formula; method; remark; electron barrier [eV]; hole barrier [eV]
fcc copper(100)/rhombohedral barium hexafluorosilicate (10-10) stack; r2SCAN+rVV10 with HSE06 band edges; this method failed a lab check: a barrier's change between two metals on one substrate; 4.01; 6.30
tetragonal Nb3Si(100)/triclinic HZO(001) [baddeleyite (001)] stack; r2SCAN+rVV10 with HSE06 band edges; this method failed a lab check: a barrier's change between two metals on one substrate; 1.04; 4.33
molybdenum disilicide (110)/molybdenum diselenide monolayer contact; r2SCAN+rVV10 with HSE06 band edges; this method failed a lab check: a barrier's change between two contacts, against spectra; 0.540; 1.26
cubic titanium nitride (100)/cubic rubidium bromide (100) stack; r2SCAN+rVV10 with HSE06 band edges; this method failed a lab check: a barrier's change between two metals on one substrate; 1.22; 4.14